First-principles data

Calculations on Fe2CoNi (space group P-6m2) with MEAM (force field) yield a wavenumber of the lowest-lying optical phonon at the Brillouin zone centre (negative if imaginary) of 95.50 cm-1.
With SevenNet-l3i5 (machine-learned potential), we obtain for HfTiN2F2 (space group P-4m2) (remark: without LO-TO splitting) a highest optical phonon frequency at Γ of 595 cm-1.
Calculations on TiHfSi₄ (space group F222) with DFT-PBEsol (remark: doubtful: it includes the strain energy of another functional's geometry) yield a ΔEf of -0.6 eV per atom.
With rev-vdW-DF2, we obtain for YAuO₂ (space group P4mm) a density ρ of 9.379 g/cm3, a mean distance to the closest neighbouring atom of 2.299 Å, a unit cell dimension a of 4.071 Å, a unit-cell edge length c of 3.397 Å and an average nearest-neighbor distance at the 4-coordinate Y site of 2.267 Å.
Calculations on TaSbS₈ (space group P422) with DFT-PBE yield a density ρ of 4.186 g/cm3, a mean distance to the closest neighbouring atom of 2.245 Å, a unit cell dimension a of 5.609 Å, a unit-cell edge length c of 7.052 Å and an average nearest-neighbor distance at the 8-coordinate Sb site of 2.857 Å.
With DFT-PBEsol, we obtain for CHfSiO₆ (space group P1) a theoretical minimum vertical band gap of 4.741 eV.
With LAK, we obtain for LiMnO2 (space group Pmmn) (+1.5% biaxial strain in the (010) plane, other dimensions held) a net magnetization of 0.0 μB/atom.
Calculations on Sb₄GaVO₁₀ (space group Cm) (-0.8% biaxial strain in the (001) plane) with PET-OMat-S (machine-learned potential) yield a volume per atom of 15 Å³/atom.